| crystal | space group | theory | C44 [GPa] | ν (Hill average) | longitudinal acoustic velocity (polycrystalline average) [km/s] | polycrystalline transverse sound velocity [km/s] | Debye temperature (elastic) [K] |
|---|---|---|---|---|---|---|---|
| HgLi2MgN2 | R3m, rhombohedral | DFT (PBEsol) | 71.30 | 0.284 | 4.980 | 2.736 | 400.5 |